Crystal  Symmetry  Theory  Calculated absorption edge offset above E$_g$ [eV]  Direct absorption onset at α = 10 μm⁻¹ [eV]  Optical absorption coefficient for vertical transitions at a wavelength of 589 nm [per μm]  Maximum theoretical PV efficiency for a 0.5-micrometer-thick absorber (direct absorption only) [%]
La$_3$CuCo$_2$O$_9$  P-3c1  r2SCAN+U shifted to the HSE06 gap  0.17  1.42  61  28.1